Simulation summary

When K on the vanadium site (9-fold site) in beta-vanadium pentoxide (1/8 substitution) is calculated with HSE06+D3(BJ) (remark: doubtful: it includes the strain energy of another functional's geometry), the substitution energy E_sub is 7.91 eV.
We ran PBEsol on RbCaCl3 (P4/mbm) and found that its computed smallest direct gap is 5.301 eV.
We ran r²SCAN on the neutral Ag vacancy in K3Ag2F7 (Ccce) (24 atoms per supercell) and found that its density of states within about 0.4 eV of the Fermi energy is 0.350 states/eV per atom.
We ran r²SCAN on Rb3K3Cd6As4P2 (C2/m) and found that its electron effective mass m* is 0.04 m0.